Formula	Symmetry	System	Method	Result
tetragonal AgCuMg4	I422, no. 97	-	TM	DOS within ~0.2 eV of EF 0.347 states/eV per atom
rhombohedral NZnZr2	R3m, no. 160	-	r2SCAN meta-GGA	DOS within ~0.2 eV of EF 0.488 states/eV per atom; average vF 3.659 10⁵ m/s; Drude plasma energy ħω_p averaged over directions 3.792 eV; basal-plane Drude plasma energy ħω_p 4.093 eV; Drude plasma energy ħω_p along the c axis 3.103 eV; direction-averaged resistivity scaling figure of merit (ρ0λ) 16.16 10⁻¹⁶ Ω m²
cubic GaLu3N	Pm-3m, no. 221	on the lattice of Sc3GaN	DFT (PBEsol)	DOS within ~0.2 eV of EF 0.280 states/eV per atom; Drude plasma energy ħω_p averaged over directions 3.906 eV; direction-averaged resistivity scaling figure of merit (ρ0λ) 18.89 10⁻¹⁶ Ω m²
Zr2MoAu	Fm-3m	+3% biaxial strain in the (001) plane	DFT (PBEsol)	DOS within ~0.2 eV of EF 0.825 states/eV per atom; average vF 3.811 10⁵ m/s; total energy per atom referenced to zero strain 18.43 meV atom⁻¹; average of the two in-plane principal stresses (tension taken as positive) 5.416 GPa
trigonal Hf2Se2Te4Zr	P3m1, no. 156	-0.8% uniaxial strain along [11-20]	mBEEF	DOS within ~0.2 eV of EF 0.165 states/eV per atom
monoclinic AlGa3Sr2	Cm, no. 8	-	r²SCAN+SOC	DOS within ~0.2 eV of EF 0.177 states/eV per atom
Mg2Pd3Sb	P-3m1	-	HSE06 hybrid DFT	DOS within ~0.2 eV of EF 0.300 states/eV per atom
monoclinic CoIr2Ni	C2/m, no. 12	-	HSE06 hybrid DFT	DOS within ~0.2 eV of EF 0.405 states/eV per atom; spin polarization near the Fermi level -23.67 %; maximum site-projected spin moment 2.395 μ_B
ZrNi4Ag	F-43m	+1.2% biaxial strain in the (001) plane	r2SCAN meta-GGA	DOS within ~0.2 eV of EF 0.626 states/eV per atom; Drude plasma energy ħω_p averaged over directions 3.630 eV; basal-plane Drude plasma energy ħω_p 3.595 eV; Drude plasma energy ħω_p along the c axis 3.698 eV; direction-averaged resistivity scaling figure of merit (ρ0λ) 12.57 10⁻¹⁶ Ω m²; product of resistivity and electron mean free path in the ab plane 12.73 10⁻¹⁶ Ω m²
Zr3CN2	Cm	-	HSE06 hybrid DFT	DOS within ~0.2 eV of EF 0.333 states/eV per atom
Y3NiAl5	P-62m	-	HSE06 hybrid DFT	DOS within ~0.2 eV of EF 0.254 states/eV per atom; modulus of rigidity (Hill average) 66.67 GPa; polycrystalline Young's modulus (Hill) 159.0 GPa; stiffness matrix element C11 160.6 GPa; stiffness matrix element C12 44.34 GPa; stiffness matrix element C13 54.93 GPa
Mg2Y	Fd-3m	-	HISS+SOC	DOS within ~0.2 eV of EF 0.676 states/eV per atom
tetragonal PdPt6Ti	P4/mmm, no. 123	at 5 GPa	r2SCAN meta-GGA	DOS within ~0.2 eV of EF 0.843 states/eV per atom
monoclinic Ge2PbSi	C2/m, no. 12	-	r2SCAN meta-GGA	DOS within ~0.2 eV of EF 0.060 states/eV per atom
cubic HfMoV4	F-43m, no. 216	-	HISS+SOC	DOS within ~0.2 eV of EF 0.888 states/eV per atom
tetragonal CScY2Zn	P4/mmm, no. 123	-	r²SCAN+SOC	DOS within ~0.2 eV of EF 0.772 states/eV per atom
TiInSb	P4/nmm	-	r²SCAN+SOC	DOS within ~0.2 eV of EF 0.830 states/eV per atom
tetragonal InZn5	P4/mmm, no. 123	-	HSE06 hybrid DFT	DOS within ~0.2 eV of EF 0.278 states/eV per atom
tetragonal CuNi2Sn	I4/mmm, no. 139	-	MVS	DOS within ~0.2 eV of EF 0.557 states/eV per atom; average vF 5.383 10⁵ m/s
monoclinic NiSiTa	C2/m, no. 12	-	DFT (PBEsol)	DOS within ~0.2 eV of EF 0.458 states/eV per atom; modulus of rigidity (Hill average) 97.93 GPa; polycrystalline Young's modulus (Hill) 257.8 GPa; Drude plasma energy ħω_p averaged over directions 3.706 eV; direction-averaged resistivity scaling figure of merit (ρ0λ) 14.85 10⁻¹⁶ Ω m²; Poisson's ratio (Voigt–Reuss–Hill average) 0.316
orthorhombic B2Cr2In	Cmmm, no. 65	-	r²SCAN+rVV10	DOS within ~0.2 eV of EF 0.711 states/eV per atom
monoclinic Ga3Sr2Zn	Cm, no. 8	-	mBEEF	DOS within ~0.2 eV of EF 0.341 states/eV per atom
rhombohedral Nb3Ta2Ti	R-3m, no. 166	-	LAK	DOS within ~0.2 eV of EF 1.046 states/eV per atom
rhombohedral Al2PtSr	R-3m, no. 166	-	DFT (PBEsol)	DOS within ~0.2 eV of EF 0.709 states/eV per atom; average vF 4.119 10⁵ m/s; modulus of rigidity (Hill average) 36.61 GPa; polycrystalline Young's modulus (Hill) 92.63 GPa; stiffness matrix element C11 181.5 GPa; stiffness matrix element C12 53.72 GPa
tetragonal Ge3Sn	P-4m2, no. 115	-	r2SCAN meta-GGA	DOS within ~0.2 eV of EF 0.032 states/eV per atom
tetragonal AlNi3	I4/mmm, no. 139	-	MVS	DOS within ~0.2 eV of EF 1.197 states/eV per atom; average vF 1.939 10⁵ m/s
hexagonal BiRbZn	P-6m2, no. 187	-	DFT (PBEsol)	DOS within ~0.2 eV of EF 0.059 states/eV per atom; modulus of rigidity (Hill average) 14.25 GPa; polycrystalline Young's modulus (Hill) 35.50 GPa; stiffness matrix element C11 64.58 GPa; stiffness matrix element C12 25.95 GPa; stiffness matrix element C13 5.08 GPa
2H-TaTe2	P63/mmc, no. 194	-	LDA (VWN)	DOS within ~0.2 eV of EF 0.892 states/eV per atom
trigonal C4Cr2MoSi	P3m1, no. 156	on the lattice of Ti2SiMoC4	DFT (PBEsol)	DOS within ~0.2 eV of EF 0.587 states/eV per atom; spin polarization near the Fermi level 43.05 %; maximum site-projected spin moment 1.770 μ_B
tetragonal AgPt2Zn	P4/mmm, no. 123	at 6 GPa	vdW-DF2	DOS within ~0.2 eV of EF 0.347 states/eV per atom
tetragonal InPPd5	P4/mmm, no. 123	on the lattice of Ni5InP	HSE06 hybrid DFT	DOS within ~0.2 eV of EF 0.098 states/eV per atom
rhombohedral Ga2Te4Zn	R-3m, no. 166	-	rVV10	DOS within ~0.2 eV of EF 0.212 states/eV per atom